Simulation summary

Calculations on trigonal TiGe2O6 in P-31m with PBEsol yield a K_0 of 233 GPa.
Calculations on α-quartz SiO2 with LDA (remark: doubtful: it includes the strain energy of another functional's geometry) yield a ΔE relative to P6222 of -11.46 meV per atom.